Calculated properties

gas-phase oxidative addition of SiH2Cl2 to the Ir amidinate Ir(Me-amd)(CO)2 to give Ir(Me-amd)(SiH2Cl)Cl(CO)2, Me-amd: N,N'-dimethylacetamidinate; transition-state theory with Eckart tunneling on PW6B95-D3(BJ)//ωB97X-D3(BJ) (remark: the same calculation in ωB97M-V missed its lab check on rates; may be far slower at low pressure); log10 k_HPL at 100 °C (k in cm³/molecule/s): -25.8; log10 k_HPL at 200 °C (k in cm³/molecule/s): -23.7; log10 k_HPL at 300 °C (k in cm³/molecule/s): -22.3; log10 k_HPL at 400 °C (k in cm³/molecule/s): -21.2
gas-phase reaction of (η5-C5H5)Ni(NO) with N2H4 to form Ni(NH2NH)(NO) and C5H6; transition-state theory with Eckart tunneling on r2SCAN-D4//ωB97X-D3(BJ) (remark: the same calculation in ωB97M-V missed its lab check on rates; spin-contaminated); log10 k_HPL at 100 °C (k in cm³/molecule/s): -29.8; log10 k_HPL at 200 °C (k in cm³/molecule/s): -26.2; log10 k_HPL at 300 °C (k in cm³/molecule/s): -23.8; log10 k_HPL at 400 °C (k in cm³/molecule/s): -22.2
homogeneous gas-phase silylation step SiH2I2 + Si2Cl6 → SiHI2SiCl3 + SiHCl3; transition-state theory with Eckart tunneling on PW6B95-D3(BJ)//ωB97X-D3(BJ) (remark: not checked against measurements); log10 k_HPL at 100 °C (k in cm³/molecule/s): -50.2; log10 k_HPL at 200 °C (k in cm³/molecule/s): -43.0; log10 k_HPL at 300 °C (k in cm³/molecule/s): -38.2; log10 k_HPL at 400 °C (k in cm³/molecule/s): -34.9
gas-phase ligand exchange Al(CH3)2Cl + Si(CH3)3(N(CH3)2) → Al(N(CH3)2)(CH3)Cl + Si(CH3)4; transition-state theory with Eckart tunneling on ωB97M-V//ωB97X-D3(BJ) (remark: not checked against measurements); log10 k_HPL at 100 °C (k in cm³/molecule/s): -26.4; log10 k_HPL at 200 °C (k in cm³/molecule/s): -24.6; log10 k_HPL at 300 °C (k in cm³/molecule/s): -23.3; log10 k_HPL at 400 °C (k in cm³/molecule/s): -22.4
vapor-phase ligand metathesis of WBr5 with SiH2Cl2 giving WBr4Cl and SiH2BrCl; transition-state theory with Eckart tunneling on PW6B95-D3(BJ)//ωB97X-D3(BJ) (remark: not checked against measurements; strong spin-orbit coupling is left out); log10 k_HPL at 100 °C (k in cm³/molecule/s): -23.6; log10 k_HPL at 200 °C (k in cm³/molecule/s): -22.0; log10 k_HPL at 300 °C (k in cm³/molecule/s): -20.8; log10 k_HPL at 400 °C (k in cm³/molecule/s): -20.0
the gas-phase ligand exchange NiCp(NO) + AlH3 → NiH(NO) + AlH2Cp; transition-state theory with Eckart tunneling on PW6B95-D3(BJ)//ωB97X-D3(BJ) (remark: not checked against measurements; in ωB97M-V at 300 °C it's limited by the products' separation, so only an upper bound; spin-contaminated; overstated, as the saddle lies below the reactants); log10 k_HPL at 100 °C (k in cm³/molecule/s): -23.6; log10 k_HPL at 200 °C (k in cm³/molecule/s): -20.0; log10 k_HPL at 300 °C (k in cm³/molecule/s): -17.6; log10 k_HPL at 400 °C (k in cm³/molecule/s): -15.9
protolysis of Rh(EtCp)(CO)2 with CH3OH in the gas phase, yielding Rh(CH3O)(CO)2 + EtCpH, EtCpH: 1-ethylcyclopentadiene; transition-state theory with Eckart tunneling on PW6B95-D3(BJ)//ωB97X-D3(BJ) (remark: the same calculation in ωB97M-V missed its lab check on rates); log10 k_HPL at 100 °C (k in cm³/molecule/s): -33.1; log10 k_HPL at 200 °C (k in cm³/molecule/s): -27.8; log10 k_HPL at 300 °C (k in cm³/molecule/s): -24.9; log10 k_HPL at 400 °C (k in cm³/molecule/s): -23.3
vapor-phase ligand metathesis of AlH(CH3)2 with BBr3 giving AlH(CH3)Br and BBr2CH3; transition-state theory with Eckart tunneling on PBE0-D3(BJ)//ωB97X-D3(BJ) (remark: not checked against measurements; overstated, as the saddle lies below the reactants); log10 k_HPL at 100 °C (k in cm³/molecule/s): -15.4; log10 k_HPL at 200 °C (k in cm³/molecule/s): -15.3; log10 k_HPL at 300 °C (k in cm³/molecule/s): -15.2; log10 k_HPL at 400 °C (k in cm³/molecule/s): -15.1
gas-phase protolysis PtH2(MeCp)(CH3) + H2 → PtH3(MeCp) + CH4; transition-state theory with Eckart tunneling on ωB97M-V//ωB97X-D3(BJ) (remark: this method missed its lab check on rates; part of the path wasn't followed, so the barrier may be higher); log10 k_HPL at 100 °C (k in cm³/molecule/s): -38.7; log10 k_HPL at 200 °C (k in cm³/molecule/s): -33.0; log10 k_HPL at 300 °C (k in cm³/molecule/s): -29.3; log10 k_HPL at 400 °C (k in cm³/molecule/s): -26.6
oxidative addition reaction Pt(CH3)2(CO)2 + SiH2Cl2 → PtH(SiHCl2)(CH3)2(CO)2 in the gas phase; transition-state theory with Eckart tunneling on PW6B95-D3(BJ)//ωB97X-D3(BJ) (remark: the same calculation in ωB97M-V missed its lab check on rates; may be far slower at low pressure); log10 k_HPL at 100 °C (k in cm³/molecule/s): -26.9; log10 k_HPL at 200 °C (k in cm³/molecule/s): -24.5; log10 k_HPL at 300 °C (k in cm³/molecule/s): -22.9; log10 k_HPL at 400 °C (k in cm³/molecule/s): -21.7
homogeneous gas-phase protolytic reaction between CrO2Cl2 and N2H4 producing CrO2(NH2NH)Cl and HCl; transition-state theory with Eckart tunneling on PBE0-D3(BJ)//ωB97X-D3(BJ) (remark: the same calculation in ωB97M-V missed its lab check on rates); log10 k_HPL at 100 °C (k in cm³/molecule/s): -17.2; log10 k_HPL at 200 °C (k in cm³/molecule/s): -16.7; log10 k_HPL at 300 °C (k in cm³/molecule/s): -16.4; log10 k_HPL at 400 °C (k in cm³/molecule/s): -16.1
homogeneous gas-phase protolytic reaction between BCl(NH2)2 and NH3 producing B(NH2)3 and HCl; transition-state theory with Eckart tunneling on ωB97M-V//ωB97X-D3(BJ) (remark: this method missed its lab check on rates); log10 k_HPL at 100 °C (k in cm³/molecule/s): -19.7; log10 k_HPL at 200 °C (k in cm³/molecule/s): -18.4; log10 k_HPL at 300 °C (k in cm³/molecule/s): -17.5; log10 k_HPL at 400 °C (k in cm³/molecule/s): -16.8
homogeneous gas-phase protolytic reaction between SiBr(OH)3 and H2O producing Si(OH)4 and HBr; transition-state theory with Eckart tunneling on ωB97M-V//ωB97X-D3(BJ) (remark: this method missed its lab check on rates); log10 k_HPL at 100 °C (k in cm³/molecule/s): -21.0; log10 k_HPL at 200 °C (k in cm³/molecule/s): -19.6; log10 k_HPL at 300 °C (k in cm³/molecule/s): -18.6; log10 k_HPL at 400 °C (k in cm³/molecule/s): -17.9
gas-phase abstraction Cu(P(CH3)3)(acac) + H → Cu(P(CH2)(CH3)2)(acac) + H2, acac: acetylacetonate; transition-state theory with Eckart tunneling on PBE0-D3(BJ)//ωB97X-D3(BJ) (remark: not checked against measurements); log10 k_HPL at 100 °C (k in cm³/molecule/s): -13.2; log10 k_HPL at 200 °C (k in cm³/molecule/s): -12.7; log10 k_HPL at 300 °C (k in cm³/molecule/s): -12.3; log10 k_HPL at 400 °C (k in cm³/molecule/s): -12.0
vapor-phase ligand metathesis of SiHCl2CH3 with Al(CH3)3 giving SiHCl(CH3)2 and Al(CH3)2Cl; transition-state theory with Eckart tunneling on CCSD(T)//ωB97X-D3(BJ) (remark: not checked against measurements); log10 k_HPL at 100 °C (k in cm³/molecule/s): -27.0; log10 k_HPL at 200 °C (k in cm³/molecule/s): -24.6; log10 k_HPL at 300 °C (k in cm³/molecule/s): -23.0; log10 k_HPL at 400 °C (k in cm³/molecule/s): -21.8
vapor-phase ligand metathesis of MoO2Cl2 with BBr3 giving MoO2BrCl and BBr2Cl; transition-state theory with Eckart tunneling on PBE0-D3(BJ)//ωB97X-D3(BJ) (remark: not checked against measurements); log10 k_HPL at 100 °C (k in cm³/molecule/s): -19.5; log10 k_HPL at 200 °C (k in cm³/molecule/s): -18.6; log10 k_HPL at 300 °C (k in cm³/molecule/s): -18.0; log10 k_HPL at 400 °C (k in cm³/molecule/s): -17.6
vapor-phase reaction of the amidinate Ir(Me-amd)(CO) with CH4 yielding IrH(Me-amd)(CH3)(CO), Me-amd: N,N'-dimethylacetamidinate; transition-state theory with Eckart tunneling on PW6B95-D3(BJ)//ωB97X-D3(BJ) (remark: the same calculation in ωB97M-V missed its lab check on rates; in ωB97M-V at 300 °C it's limited by collisions, so only an upper bound; overstated, as the saddle lies below the reactants; may be far slower at low pressure); log10 k_HPL at 100 °C (k in cm³/molecule/s): -9.2; log10 k_HPL at 200 °C (k in cm³/molecule/s): -9.2; log10 k_HPL at 300 °C (k in cm³/molecule/s): -9.2; log10 k_HPL at 400 °C (k in cm³/molecule/s): -9.4
the gas-phase protolysis MoF6 + PH3 → Mo(PH2)F5 + HF; transition-state theory with Eckart tunneling on ωB97M-V//ωB97X-D3(BJ) (remark: this method missed its lab check on rates); log10 k_HPL at 100 °C (k in cm³/molecule/s): -31.5; log10 k_HPL at 200 °C (k in cm³/molecule/s): -27.7; log10 k_HPL at 300 °C (k in cm³/molecule/s): -25.1; log10 k_HPL at 400 °C (k in cm³/molecule/s): -23.2
the gas-phase ligand exchange MoBr4 + Al(CH3)3 → Mo(CH3)Br3 + Al(CH3)2Br; transition-state theory with Eckart tunneling on PW6B95-D3(BJ)//ωB97X-D3(BJ) (ωB97X-V for some structures) (remark: not checked against measurements; in ωB97M-V at 300 °C it's limited by collisions, so only an upper bound; one step's saddle wasn't found in DFT; overstated, as the saddle lies below the reactants); log10 k_HPL at 100 °C (k in cm³/molecule/s): -9.6; log10 k_HPL at 200 °C (k in cm³/molecule/s): -9.5; log10 k_HPL at 300 °C (k in cm³/molecule/s): -9.5; log10 k_HPL at 400 °C (k in cm³/molecule/s): -9.7
vapor-phase ligand metathesis of AlF3 with SiCl(CH3)3 giving AlClF2 and SiF(CH3)3; transition-state theory with Eckart tunneling on r2SCAN-D4//ωB97X-D3(BJ) (remark: not checked against measurements; overstated, as the saddle lies below the reactants); log10 k_HPL at 100 °C (k in cm³/molecule/s): -10.9; log10 k_HPL at 200 °C (k in cm³/molecule/s): -11.7; log10 k_HPL at 300 °C (k in cm³/molecule/s): -12.1; log10 k_HPL at 400 °C (k in cm³/molecule/s): -12.4
the gas-phase protolysis Sn(CH3O)3(CH3) + CH3OH → Sn(CH3O)4 + CH4; transition-state theory with Eckart tunneling on PW6B95-D3(BJ)//ωB97X-D3(BJ) (remark: the same calculation in ωB97M-V missed its lab check on rates); log10 k_HPL at 100 °C (k in cm³/molecule/s): -31.6; log10 k_HPL at 200 °C (k in cm³/molecule/s): -28.1; log10 k_HPL at 300 °C (k in cm³/molecule/s): -25.7; log10 k_HPL at 400 °C (k in cm³/molecule/s): -24.0
homogeneous gas-phase protolytic reaction between Ga(C2H5)(OH)2 and H2O producing Ga(OH)3 and C2H6; transition-state theory with Eckart tunneling on r2SCAN-D4//ωB97X-D3(BJ) (remark: the same calculation in ωB97M-V missed its lab check on rates); log10 k_HPL at 100 °C (k in cm³/molecule/s): -20.4; log10 k_HPL at 200 °C (k in cm³/molecule/s): -19.0; log10 k_HPL at 300 °C (k in cm³/molecule/s): -18.0; log10 k_HPL at 400 °C (k in cm³/molecule/s): -17.3
the gas-phase ligand exchange WO2Cl2 + GeH4 → WH(O)2Cl + GeH3Cl; transition-state theory with Eckart tunneling on r2SCAN-D4//ωB97X-D3(BJ) (remark: not checked against measurements); log10 k_HPL at 100 °C (k in cm³/molecule/s): -30.3; log10 k_HPL at 200 °C (k in cm³/molecule/s): -26.7; log10 k_HPL at 300 °C (k in cm³/molecule/s): -24.3; log10 k_HPL at 400 °C (k in cm³/molecule/s): -22.7
insertion reaction B(CH3)3 + GeH2 → CH3B(CH3)GeH2CH3 in the gas phase; transition-state theory with Eckart tunneling on PBE0-D3(BJ)//ωB97X-D3(BJ) (remark: the same calculation in ωB97M-V missed its lab check on rates; overstated, as the saddle lies below the reactants; may be far slower at low pressure); log10 k_HPL at 100 °C (k in cm³/molecule/s): -9.4; log10 k_HPL at 200 °C (k in cm³/molecule/s): -9.4; log10 k_HPL at 300 °C (k in cm³/molecule/s): -9.4; log10 k_HPL at 400 °C (k in cm³/molecule/s): -9.7